Simulation summary

1. AlB2-type CrB2 in P6/mmm: r2SCAN longitudinal acoustic velocity (v_L) 9.69 km s⁻¹, transverse speed of sound 6.15 km s⁻¹, Debye temperature T_D 1003 K [experimental value: Debye temperature 545 K (calorimetric, low-temperature specific heat)]
2. kagome Fe3Sn2 in R-3m: LDA longitudinal acoustic velocity (v_L) 4.76 km s⁻¹, transverse speed of sound 2.68 km s⁻¹, Debye temperature T_D 361 K
3. stibnite S3Sb2: OFR2 longitudinal acoustic velocity (v_L) 3.12 km s⁻¹, transverse speed of sound 1.80 km s⁻¹, Debye temperature T_D 194 K [experimental value: Debye temperature 310 K (orthorhombic)]
4. haydeeite (Cl2Cu3H6MgO6): PBE longitudinal acoustic velocity (v_L) 4.78 km s⁻¹, transverse speed of sound 2.69 km s⁻¹, Debye temperature T_D 392 K